| compound | symmetry | system | theory | remark | result |
|---|---|---|---|---|---|
| baddeleyite-type hafnium oxide | - | H–Ta complex (H_i–Ta_Hf), net spin 1 μB at charge +1 and 0 μB at charge 0, in a metastable form at charge +1 | r2SCAN + one-dimensional multiphonon theory with HSE06 coupling | one charge is never the lowest (negative U); one vibration describes it poorly; from an extrapolated curve; other routes probably dominate; such values missed their lab check badly, and real capture can be far faster | direct multiphonon capture cross-section at 300 K (electron capture at charge +1) 1e-16 cm² |
| a-GaZnO (Ga:Zn = 1:5) | - | Zn atom (bonded to 4 O; 3.89 Å from the defect) at an O vacancy holding two H (charge 0; as two H on metals; the missing O was bonded to 1 Ga and 3 Zn; nearest metals Ga at 1.6 Å, Zn at 2.1 Å, Zn at 2.2 Å, Zn at 3.0 Å and Zn at 3.5 Å) | r²SCAN | not checked against measurements; a learned potential made the glass; includes a lasting rearrangement of the glass; with the core hole its sign may differ | initial-state Zn 1s binding-energy shift (relative to its element's mean in the defect-free film) -0.24 eV; initial-state Zn 1s binding-energy shift (relative to the same atom without the defect) 0.07 eV |
| surface-fluorinated monoclinic HfO2(-111) (F coverage: 18.3 atoms/nm²) | - | reaction Hf(CF3COO)2* + 2 F* → Hf vacancy + HfF2(CF3COO)2(g) at a top Hf atom (originally bonded to 6 F; already out on the surface, 6.3 Å from its lattice site), in a rebuilt form of the surface, 1.31 nm² cell | HSE06-D3(BJ)//r2SCAN+rVV10 | not checked against measurements; the surface has many rebuilt forms, and lower ones may exist; the surface is metastable, as it has a lower form | desorption energy of the etch product 3.66 eV |
| bare (0001)-oriented α-Al2O3 substrate | - | ordered monolayer of the thiol C18H38S (R-SH → RS* + H*, R = octadecyl, H* on a surface anion), 3.41 molecules per nm², 2 per cell | optB88-vdW on rev-vdW-DF2 geometries | not checked against measurements | reaction energy per molecule (from the uncoated surface and the gas, negative if favourable) -3.56 eV |
| rock-salt MgO with 4 Be for Mg in 16 formula units | - | one quasi-random cell, (111) film clamped to the lattice of NbN, space group P1, pseudocubic axes a ≤ b ≤ c | DFT-LDA | not checked against measurements; the rock-salt cell is probably only metastable; the rock-salt cell is far from its ideal form; for one orientation of the dopants; the film keeps a shear from its dopants' order; includes local shifts around the defects | ionic polarization from formal charges 26.8 μC/cm² |
| reactant complex of the gas-phase protolysis MoO2(acac)2 + H2O2 → MoO2(acac)(OOH) + Hacac | - | singlet; Hacac: acetylacetone (enol), acac: acetylacetonate | PBE0-D3(BJ)//ωB97X-D3(BJ) | not checked against measurements | enthalpy at 298 K relative to the separated reactants -41.8 kJ/mol |
| (101) surface of α-cristobalite SiO2 with 4.9 Q³ silanols/nm² | - | band of the antisymmetric Si-C stretch of CH3 bonded to Si (mixed with the rock of CH3 bonded to Si; skeletal bend at Si bonded to two C, N and O; one mode per cell) at the reacting site after the step O-H* + SiMe3(NC4H8) → O-SiMe2(NC4H8)* + CH4, 1.6 nm² cell | rev-vdW-DF2 | the product may have lower forms | mean length of the stretching bonds 1.863 Å |
| pristine hexagonal-phase La2O3(0001) slab after HCl adsorption at 7.5 per nm² | - | 1.20 nm² cell | r2SCAN+rVV10 | a rebuilt layer, which a real surface needn't reach | number of broken back bonds in the cell 28 |
| rhombohedral perovskite lanthanum aluminate | - | vacancy–Mg complex (Vac_O–Mg_Al), in its lowest form at each charge | r²SCAN | rough, as the host's stress is far from linear; not checked against measurements | lowest principal value of the elastic dipole (positive if it expands the crystal) (charge +1, Fermi level at the valence band top) 4.3 eV; middle principal value of the elastic dipole (positive if it expands the crystal) (charge +1, Fermi level at the valence band top) 5.4 eV; highest principal value of the elastic dipole (positive if it expands the crystal) (charge +1, Fermi level at the valence band top) 7.9 eV |
| TaAl3 (tantalum trialuminide) | #139 | D022 structure, in tension along [101], other stresses relaxed | r²SCAN | - | shortest Ta-Al distance (among the unstrained crystal's neighbours, at the highest stress) 2.72 Å; longest Ta-Al distance (among the unstrained crystal's neighbours, at the highest stress) 3.35 Å; shortest Al-Al distance (among the unstrained crystal's neighbours, at the highest stress) 2.66 Å; longest Al-Al distance (among the unstrained crystal's neighbours, at the highest stress) 3.26 Å |
| lone Mo adatom on the Ta-alloyed Al(111) surface, with Ta in 25% of top-layer sites | - | - | r2SCAN+rVV10 | the added element's arrangement is assumed | energy change on exchange with a surface atom -2.147 eV |
| SiI3N(C(CH3)(NCH(CH3)2))(CH(CH3)2)* → iPr-amd* + SiI3* on the Co/Si-terminated CoSi2(110) surface | - | iPr-amd: N,N'-diisopropylacetamidinate | rev-vdW-DF2 | this method missed its lab check; a lower, chelated state may have been missed | activation barrier from the adsorbed reactant 1.23 eV |
| H2-based thermal ALD of rhodium on Rh(100) from the acetylacetonate precursor Rh(C2H4)2(acac) | - | doses: 10 Pa for 2 s then 100 Pa for 10 s, with 5 s purges, acac: acetylacetonate | a mean-field microkinetic model on r2SCAN+rVV10//rev-vdW-DF2 (worse than guessing on published processes) | this model missed its lab check; the model has no sink for the precursor's carbon, so any that stays limits growth | lowest temperature of the ALD window (scanned from 50 to 400 °C) 200 °C |
| polar orthorhombic (Pca21) Hf0.5Zr0.5O2 with Y on 12.5% of the cation sites and compensating vacancies on 3.12% of the O sites | - | clamped to the polar phase's (001) plane at -2% biaxial strain, in its own lowest orientation, one quasi-random Hf14Zr14Y4O62 cell | r²SCAN | not checked against measurements | shortest edge of the pseudocubic cell 4.988 Å; middle edge of the pseudocubic cell 5.167 Å; longest edge of the pseudocubic cell 5.311 Å |
| HCOOH* dissociation to COOH* + H* on O/Ru(0001) with 9.8 O atoms/nm² | - | 1.02 nm² cell | RPBE//rev-vdW-DF2 | the barrier may be too high, as the path starts above the reactants' lowest state | activation barrier from the adsorbed reactant 1.26 eV; reverse activation barrier from the separately adsorbed products 0.93 eV; energy of the transition state less that on the clean surface, both relative to the gas 0.78 eV |
| wurtzite zinc oxide | - | substitutional Sb on the Zn site (Sb_Zn), net spin 0 μB at charge +3 and 1 μB at charge +2, in a metastable form at charge +3 | r²SCAN | one charge is never the lowest (negative U); such values missed their lab check | relaxation energy (charge +3, from the geometry of charge +2) 0.77 eV; Huang Rhys factor (charge +3, from the geometry of charge +2) 15; effective phonon energy (charge +3, along the +3/+2 configuration coordinate) 48 meV; effective phonon energy (charge +2, along the +3/+2 configuration coordinate) 40 meV |